crystal & theory & remark & vacancy-mediated migration barrier of substitutional As on Rh sites along [001], as an As–vacancy pair [eV] & vacancy-mediated migration barrier of substitutional As on Rh sites along [1$\bar{2}$0], as an As–vacancy pair [eV] & activation energy for migration of the As interstitial or interstitialcy along [001] [eV] & activation energy for migration of the As interstitial or interstitialcy along [1$\bar{2}$0] [eV] \\
\hline
As migration along the Σ5 (210)[001] symmetric tilt grain boundary in fcc Rh & RPBE & the same calculation in r2SCAN missed its lab check & 0.81 & 1.51 & 0.94 & 1.48 \\